* N₂ScY (P4/mmm, no. 123): PET-MAD-S 1.6 (machine-learned potential) compression modulus 162 GPa